DFT results

1. CuPt$_{4}$Sn (100) surface [C2/m], 8.8 Å film: BEEF-vdW computed energy band gap 0.00 eV
2. Cs2GeBr5I [I4mm]: M05 computed energy band gap 2.36 eV
3. AsMgPd$_{2}$, (001) film, about 8 Å thick (on the ordered crystal's own axes), with In for the outermost Mg: DFT (LDA) computed energy band gap 0.00 eV
4. Au$_{2}$GaLaSi (100) surface [P4/nmm], 8.7 Å film: hybrid DFT (HSE06) computed energy band gap 0.00 eV
5. HgNaPS$_{4}$ (100) surface [I$\bar{4}$], 6.3 Å film: DFT (PBEsol) computed energy band gap 2.23 eV
6. Ag$_{4}$Au$_{5}$Pt (110) surface [P4/mmm], 8.1 Å film: hybrid DFT (HSE06) computed energy band gap 0.00 eV
7. CoIn$_{2}$Zr$_{6}$ [P$\bar{6}$2m]: MS2 computed energy band gap 0.00 eV
8. BiCuSe$_{3}$Sr (010) surface [P2$_{1}$/m], 8.2 Å film: hybrid DFT (HSE06) computed energy band gap 1.91 eV
9. AgBr$_{3}$ClGa [P1]: DFT (PBEsol) computed energy band gap 2.64 eV
10. Cl$_{3}$LiZn [C2/m]: HSE06+D3 computed energy band gap 5.94 eV
11. Nb$_{4}$W$_{3}$ [R$\bar{3}$m]: PBEsol+DMFT computed energy band gap 0.00 eV
12. CoLaN$_{3}$ (010) surface [C2/m], 4.0 Å film: r2SCAN+rVV10 computed energy band gap 0.66 eV